Calculated properties

crystal; symmetry; method; calculated E_gap [eV]
monoclinic Al5NPAs3; Cm, monoclinic; HSE06; 1.27